DFT results

compound & case & theory & remark & result \\
\hline
Al diffusion along the Σ11 (332)[1-10] symmetric tilt grain boundary in fcc Cu & - & RPBE & the same calculation in r2SCAN missed its lab check & energy of the substitutional Al above the most stable state of Al there 0.00 eV; energy of the pair of substitutional Al and a vacancy on Cu sites above the most stable state of Al there 0.46 eV; energy of the Al interstitial or interstitialcy above the most stable state of Al there 0.68 eV \\
boundary diffusion of Al along the Σ5 (001) TGB in face-centered cubic Rh & - & RPBE & the same calculation in r2SCAN missed its lab check & energy of the substitutional Al above the most stable state of Al there 0.00 eV; energy of the pair of substitutional Al and a vacancy on Rh sites above the most stable state of Al there 1.03 eV; energy of the Al interstitial or interstitialcy above the most stable state of Al there 1.14 eV \\
aluminum diffusing along a symmetric Σ3 (112)[1-10] tilt boundary in FCC iridium & - & GGA-PBEsol & the same calculation in r2SCAN missed its lab check & energy of the substitutional Al above the most stable state of Al there 0.00 eV; energy of the pair of substitutional Al and a vacancy on Ir sites above the most stable state of Al there 1.64 eV; energy of the Al interstitial or interstitialcy above the most stable state of Al there 2.38 eV \\
Al diffusion along the coincidence interface of Rh(111) with O-terminated α-quartz SiO2(0001) & matched at 13:4 surface cells, rotated by 13.9°, SiO2 strained by -1.5% and -1.5% & RPBE & the same calculation in r2SCAN missed its lab check; an idealized interface & energy of the substitutional Al above the most stable state of Al there 0.00 eV \\